Calculated properties

* monoclinic ordered In0.5Al0.25Ga0.25N in Cm, no. 8, (100) biaxial strain, ε = -0.5%: DFT (PBEsol) electron effective mass m* 0.12 mₑ
* hexagonal InNbC2 in P63mc, no. 186, (0001) biaxial strain, ε = -4.5%: GLLB-SC (remark: doubtful) electron effective mass m* 0.39 mₑ